Simulation summary

the reaction N2O* → NO* + N* on Ru(0001) precovered with 1.3 PhEt per nm², 1.59 nm² cell, PhEt: ethylbenzene | optB88-vdW//rev-vdW-DF2 (remark: the same calculation in rev-vdW-DF2 missed its lab check on clean surfaces' barriers) | reaction barrier measured from the adsorbed reactant 0.12 eV | activation barrier for the back reaction starting from separately adsorbed products 2.15 eV | transition-state energy relative to the gas-phase reactant -1.33 eV
the reaction HF* → F* + H* on Mo/N-terminated β-Mo2N(001) | optB88-vdW//rev-vdW-DF2 (remark: the same calculation in rev-vdW-DF2 missed its lab check) | reaction barrier measured from the adsorbed reactant 0.07 eV | transition-state energy relative to the gas-phase reactant -0.42 eV
the reaction cyclo[C(CHCH)CCCHCHCH]* → cyclo[C(CHC)CCCHCHCH]* + H* on Mo(321) | rev-vdW-DF2 (remark: this method missed its lab check) | reaction barrier measured from the adsorbed reactant 0.44 eV
CCHCHC(C)CHC* dissociation into CCHCHCC* and CHC* on Rh(211) | RPBE//rev-vdW-DF2 | reaction barrier measured from the adsorbed reactant 1.20 eV
CH₃CO* → CH₃C* + O* on Ir(211) | optB88-vdW//rev-vdW-DF2 (remark: the same calculation in rev-vdW-DF2 missed its lab check) | reaction barrier measured from the adsorbed reactant 1.28 eV